Calculated properties

HfTi$_2$N$_2$ (Immm), (010) surface plane, t$_{film}$ = 4.1 Å by DFT-r2SCAN → mean distance to the nearest neighbour 2.099 Å, distance between the film's outermost nuclei 2.320 Å, shortest distance between two atoms 2.061 Å
Ba$_3$Hf$_2$MoO$_9$ (P-3m1), neutral Ba vacancy defect (site 2 of 2), 30-atom cell, μ$_i$ = μ$_i$(pure element) by SCAN+rVV10 (remark: doubtful: it includes the strain energy of another functional's geometry) → formation energy 5.36 eV
VSnS$_4$ (Pmn2$_1$) by r2SCAN+D3(BJ) → lattice constant a 3.466 Å, lattice constant b 6.236 Å, lattice constant c 11.49 Å, density 3.982 g/cm³, mean distance to the nearest neighbour 2.408 Å, mean spacing of the layers 5.747 Å
GeS2 (Fdd2), Se substituting for S (site 1 of 3), 1 in 24 by DD-r2SCANH → calculated widest gap near the Fermi level 4.284 eV, calculated gap between filled and empty levels 4.284 eV [lab value: undoped GeS2 (phase not stated): band gap = 3.4 eV]
TiV$_3$In$_2$C$_2$ (P3m1), Zr dopant on a Ti site, substituted fraction x = 1/4 by DFT-r2SCAN → density of states within about 0.4 eV of the Fermi level 0.593 states/eV per atom
MnCo5Ga2 (I4/mmm), (100) surface, 6.0 Å film by PBEsol+DMFT → largest lasting moment of a d shell in the paramagnet 3.624 μB, largest instantaneous moment of a d shell 3.771 μB
GeSbSe (C2/m), sheet, 1 layer by HSEsol → calculated smallest direct gap 1.420 eV
PtS$_2$ (Fd-3m), (001) surface plane, t$_{film}$ = 7.5 Å by DFT-r2SCAN → surface energy 0.91 J/m2
Al$_2$BAs$_3$ (Imm2) by GW (G0W0 from r2SCAN) → calculated band gap 1.47 eV
MnPt$_6$Ni$_5$ (P2/m), (001) surface plane, t$_{film}$ = 6.5 Å by DFT-r2SCAN (remark: doubtful) → work function 5.02 eV
Mg$_5$ZnGe$_3$O$_{12}$ (P1) by DFT-PBEsol → volume 13.4 Å³/atom
La$_8$SbPTe$_6$ (C2/m) by DFT-HSE06 (remark: doubtful: it includes the strain energy of another functional's geometry) → formation energy -1.80 eV/atom
Ta4Nb4Mo (I4/mmm), (110) surface, 13.8 Å film by HSE12 (remark: doubtful: it includes the strain energy of another functional's geometry) → surface energy 2.46 J/m2
ordered Zr$_{2.5}$Ti$_{0.5}$Zn$_2$ (P4/mmm), neutral Ti vacancy defect, 40-atom cell, μ$_i$ = μ$_i$(pure element) by vdW-DF3-opt1 (remark: doubtful: it includes the strain energy of another functional's geometry) → formation energy 1.92 eV
ordered Mg$_{0.5}$Cd$_{0.25}$Zn$_{0.25}$S (I-42m), Bi dopant on a Cd site, substituted fraction x = 1/4 by rev-vdW-DF2 (remark: doubtful) → calculated widest gap near the Fermi level 1.286 eV
Y$_2$Sc$_5$N$_7$ (C2/m) by HISS+SOC → calculated band gap 1.52 eV